formula; symmetry; theory; density of states within about 0.2 eV of the Fermi energy [states/eV per atom]
Hf1 Se6 Sn1 Ta1; #8; rVV10; 0.288